Computed values

Calculations on a C atom (in a molecule with no bond to the surface; bonded to 3 H and C; one of 2 alike) of intact adsorbed SiMe3(NEt2) on amorphous SiO2 with 4.1 OH groups/nm² (surface coverage 0.69 nm⁻²) with r²SCAN+rVV10 (remark: one small patch, and a learned potential made the glass; the surface is metastable, as it has a lower form; at best metastable, as a reacted form is lower) yield a bond length C-H of 1.09 Å, a bond length C-C of 1.52 Å and a height above the adsorbate-free surface's top heavy atom of 3.5 Å.
With r²SCAN+rVV10, we obtain for a C atom (in C12H11Mo; bonded to H, 2 C and Mo, and to Mo of the surface; C-C 1.43 to 1.47 Å, C-Mo 2.47 Å, C-surface Mo 2.70 Å) of reacted Mo(C6H6)2 (split into C12H11Mo (on Mo) and H (on Mo)) on adsorbate-free Mo(110) (surface coverage 0.89 nm⁻²) (remark: other products may be lower) a bond length C-H of 1.09 Å and a height above the adsorbate-free surface's top heavy atom of 2.7 Å.
Calculations on a C atom (bonded to H and 2 C, and to Si of the surface) of intact adsorbed Pt(MeCp)Me3 on bare Si(100) in the p(2×2) buckled-dimer reconstruction (surface coverage 0.85 nm⁻²) with r²SCAN+rVV10 (remark: partly dissociated, with a bond stretched by over 18%; at best metastable, as a reacted form is lower) yield a bond length C-H of 1.11 Å, a shortest bond length C-C of 1.47 Å, a longest bond length C-C of 1.50 Å, a bond length C-Si (to the surface) of 1.94 Å and a height above the adsorbate-free surface's top heavy atom of 1.5 Å.
Calculations on a C atom (in C5HF6O2; bonded to H and 2 C) of reacted hexafluoroacetylacetone (enol) (split into C5HF6O2 (on Hf) and H (on O)) on bare monoclinic HfO2(-111) (coverage 0.76 per nm²) with r²SCAN+rVV10 (remark: other products may be lower) yield a bond length C-H of 1.08 Å, a shortest bond length C-C of 1.38 Å, a longest bond length C-C of 1.41 Å and a height above the adsorbate-free surface's top heavy atom of 2.3 Å.
Calculations on a C atom (bonded to H, N and C; one of 2 alike) of intact adsorbed pyridine on Ru(0001), with a quarter layer of O in hcp hollows (2×2) (coverage 0.99 per nm²) with r²SCAN+rVV10 yield a bond length C-H of 1.08 Å, a bond length C-N of 1.35 Å, a bond length C-C of 1.38 Å and a height above the adsorbate-free surface's top heavy atom of 1.8 Å.
Calculations on a C atom (in C8H8O2Ru; bonded to H, 2 C and Ru; C-C 1.43 to 1.52 Å, C-Ru 2.25 Å; one of 2 alike) of the adsorbed product of the step Ru(chd)(CO)3 → Ru(chd)(CO)2* + CO (chd = 1,3-cyclohexadiene) on (0001)-oriented α-Al2O3 with its surface hydroxylated to 15.3 bridging OH per nm² (surface coverage 0.73 nm⁻²) with r²SCAN+rVV10 (remark: the product may have lower forms) yield a bond length C-H of 1.09 Å and a height above the adsorbate-free surface's top heavy atom of 2.9 Å.